Calculated properties

compound	space group	case	theory	remark	total energy with respect to the solution started from parallel spins [meV per Cr atom]
CrPt3	P63/mmc	spins up-down-up-down	DFT-LDA	doubtful	12.16
CrNiSi	Pnma	spins 90° spiral	DFT-LDA	doubtful: it includes the strain energy of another functional's geometry	22.57
2H delafossite cuprous chromite	-	spins up-down-up-down	HSE	doubtful: the k-mesh, or the interpolation on it, may be too coarse	0.139
HfCrAl6	P4/mmm	spins 120° spiral	r²SCAN	doubtful	160.2
Ti3CrCN	Amm2	spins up-up-down	HSE	doubtful: it includes the strain energy of another functional's geometry	31.20
chromium diboride	Cmmm	spins 90° spiral	DFT-LDA	doubtful: it includes the strain energy of another functional's geometry	-13.28
TlCrIO6	C2	spins up-up-down	HSE	doubtful: the k-mesh, or the interpolation on it, may be too coarse	-14.47
CoCrRhSe4	Cm	spins up-up-down	MS-B86bl	doubtful	-93.96